r²SCAN+rVV10 gives Tl2SeBr6 (P21/c) a thallium 6s occupation number per atom of 2.0, a centre of gravity of the occupied Tl 6s states with respect to the top of the valence band of -3.28 eV, a thallium 6p occupation number per atom of 0.8, a selenium 4p occupation number per atom of 3.2, a bromine 4p occupation number per atom of 5.2 and a centre of gravity of the occupied Br 4p states with respect to the top of the valence band of -1.53 eV.
r²SCAN+rVV10 predicts that CsLa3CBr6 (C2/m) has a carbon 2p occupation number per atom of 3.0, a centre of gravity of the occupied C 2p states with respect to the top of the valence band of -3.88 eV, a bromine 4p occupation number per atom of 5.4 and a centre of gravity of the occupied Br 4p states with respect to the top of the valence band of -5.08 eV.
r²SCAN gives La2TiCuAs2O2 (P-4m2) a lanthanum 5d occupation number per atom of 1.4, an occupied La 5d band center relative to the Fermi level of -4.74 eV, a lanthanum 4f occupation number per atom of 0.2, an occupied La 4f band center relative to the Fermi level of -3.98 eV, a titanium 3d occupation number per atom of 2.9 and an occupied Ti 3d band center relative to the Fermi level of -2.37 eV.
r²SCAN+rVV10 predicts that K4Ac3US8 (R-3m) has a uranium 5f occupation number per atom of 3.1, a centre of gravity of the occupied U 5f states with respect to the top of the valence band of -0.33 eV, a sulfur 3p occupation number per atom of 4.8 and a centre of gravity of the occupied S 3p states with respect to the top of the valence band of -3.41 eV.
r²SCAN predicts that Hf2Pd9Sb (P4/mmm) has a hafnium 5d occupation number per atom of 2.7, an occupied Hf 5d band center relative to the Fermi level of -3.61 eV, a palladium 4d occupation number per atom of 9.3, an occupied Pd 4d band center relative to the Fermi level of -3.46 eV, an antimony 5s occupation number per atom of 1.6 and an occupied Sb 5s band center relative to the Fermi level of -10.06 eV.
r²SCAN predicts that Sr2Rh4PdSb3 (P-4m2) has a rhodium 4d occupation number per atom of 8.6, an occupied Rh 4d band center relative to the Fermi level of -2.52 eV, a palladium 4d occupation number per atom of 9.4, an occupied Pd 4d band center relative to the Fermi level of -2.78 eV, an antimony 5s occupation number per atom of 1.6 and an occupied Sb 5s band center relative to the Fermi level of -10.24 eV.
r²SCAN+rVV10 gives AgVO3·H2O (Pnma) a silver 4d occupation number per atom of 9.8, a centre of gravity of the occupied Ag 4d states with respect to the top of the valence band of -1.51 eV, a vanadium 3d occupation number per atom of 2.9, a centre of gravity of the occupied V 3d states with respect to the top of the valence band of -4.05 eV, an oxygen 2p occupation number per atom of 4.8 and a centre of gravity of the occupied O 2p states with respect to the top of the valence band of -3.49 eV.
r²SCAN predicts that YSc2Ga2 (P4/mbm) has an yttrium 4d occupation number per atom of 2.1, an occupied Y 4d band center relative to the Fermi level of -1.31 eV, a scandium 3d occupation number per atom of 1.8, an occupied Sc 3d band center relative to the Fermi level of -1.36 eV, a gallium 4s occupation number per atom of 1.3 and an occupied Ga 4s band center relative to the Fermi level of -6.18 eV.
r²SCAN predicts that Mg2Ag4Zn (Cmmm) has a silver 4d occupation number per atom of 9.9, an occupied Ag 4d band center relative to the Fermi level of -5.20 eV, a zinc 3d occupation number per atom of 10 and an occupied Zn 3d band center relative to the Fermi level of -7.66 eV.
r²SCAN predicts that Ba2RhZn3Ge4 (P-4m2) has a germanium 4s occupation number per atom of 1.7, an occupied Ge 4s band center relative to the Fermi level of -8.42 eV, a germanium 4p occupation number per atom of 3.5 and an occupied Ge 4p band center relative to the Fermi level of -2.72 eV.
r²SCAN predicts that Tl3Cr2HfSe6 (C2/m) has a selenium 4p occupation number per atom of 4.6 and an occupied Se 4p band center relative to the Fermi level of -3.53 eV.
r²SCAN predicts that Sr3Ir2In3 (Cmcm) has an iridium 5d occupation number per atom of 8.4, an occupied Ir 5d band center relative to the Fermi level of -1.95 eV, an indium 5s occupation number per atom of 1.4, an occupied In 5s band center relative to the Fermi level of -5.57 eV, an indium 5p occupation number per atom of 2.4 and an occupied In 5p band center relative to the Fermi level of -2.20 eV.